DFT results

- the Σ73 (1 1 12)[1-10] symmetric tilt grain boundary in bcc Mo: PBEsol + Landauer transport (remark: the same calculation in r2SCAN missed its lab check; may depend on the cell's size) specific resistance 0.491 fΩ m², mean electron reflection probability 38.5 %, Landauer conductance per area 0.7839 ×10¹⁵ S/m²